Computed values

| Crystal | Case | Method | Remark | Result |
|---|---|---|---|---|
| amorphous Al2O3 surface with an OH density of 7.2 nm⁻² | WCl5 adsorbed on a full inhibitor layer of acetylacetone (enol) (bound by Hacac + OH* → C5H7O2* + H2O; 3.6 per nm²), less one molecule per cell,, slab cell with a surface area of 1.11 nm² | transition-state theory on HSE06-D3(BJ)//r²SCAN+rVV10 | not checked against measurements; one patch of a glass that a learned potential made; the slab has a lower form; with estimated vibrations | activation energy for molecular desorption from the Arrhenius equation at 400 °C 1.15 eV; 250 °C rate constant for desorption as the intact molecule, as log10(k/s⁻¹) 7.0; 400 °C rate constant for desorption as the intact molecule, as log10(k/s⁻¹) 9.5; 550 °C rate constant for desorption as the intact molecule, as log10(k/s⁻¹) 11.0 |
| clean W(110) | MoCl5 adsorbed on a full inhibitor layer of methanesulfonic acid (bound by MeSO3H → CH3SO3* + ½ H2; 6.1 per nm²), slab cell with a surface area of 1.48 nm² | transition-state theory on rev-vdW-DF2//r²SCAN+rVV10 | not checked against measurements; each molecule is taken to wait as the bound ion; the adsorbed precursor is ionized, so this holds only at about one per cell; with estimated vibrations | activation energy for molecular desorption from the Arrhenius equation at 400 °C 1.50 eV; 250 °C rate constant for desorption as the intact molecule, as log10(k/s⁻¹) 2.3; 400 °C rate constant for desorption as the intact molecule, as log10(k/s⁻¹) 5.6; 550 °C rate constant for desorption as the intact molecule, as log10(k/s⁻¹) 7.6 |
| amorphous Si3N4 surface with 4.3 NH2 nm⁻² and 4.3 NH nm⁻² | trimethoxy(propyl)silane adsorbed, slab cell with a surface area of 1.16 nm² | transition-state theory on HSE06-D3(BJ)//r²SCAN+rVV10 | not checked against measurements; one patch of a glass that a learned potential made; the slab has a lower form | activation energy for molecular desorption from the Arrhenius equation at 250 °C 0.86 eV; 150 °C rate constant for desorption as the intact molecule, as log10(k/s⁻¹) 9.3; 250 °C rate constant for desorption as the intact molecule, as log10(k/s⁻¹) 11.3; 350 °C rate constant for desorption as the intact molecule, as log10(k/s⁻¹) 12.6 |
| clean Ru(0001) | dicarbonyl(cyclopentadienyl)(ethyl)ruthenium adsorbed on a full inhibitor layer of aniline (bound by aniline → C6H6N* + ½ H2; 1.9 per nm²), less one molecule per cell,, slab cell with a surface area of 1.57 nm² | transition-state theory on r²SCAN+rVV10 | not checked against measurements; with estimated vibrations | activation energy for molecular desorption from the Arrhenius equation at 250 °C 3.22 eV; log₁₀ of the Arrhenius prefactor for desorption of the intact molecule, in s⁻¹, at 250 °C 19.9; 150 °C rate constant for desorption as the intact molecule, as log10(k/s⁻¹) -18.5; 250 °C rate constant for desorption as the intact molecule, as log10(k/s⁻¹) -11.2; 350 °C rate constant for desorption as the intact molecule, as log10(k/s⁻¹) -6.2 |